Calculated properties

r2SCAN meta-GGA predicts that a Ga atom (bonded to 4 O; 3.53 Å from the defect) at an O vacancy holding one H (charge +1; as H on metal; the missing O was bonded to 1 In, 2 Ga and 1 Zn; nearest metals Ga at 1.9 Å, Ga at 2.2 Å, In at 2.3 Å, Zn at 2.5 Å and Ga at 3.0 Å) in low-density a-InGaZnO4 (ρ = 4.75 g/cm³) (remark: such values missed their lab check; a learned potential made the glass) has a quadrupole coupling C_Q of ⁷¹Ga of 10.2 MHz and a field-gradient asymmetry η of 0.56.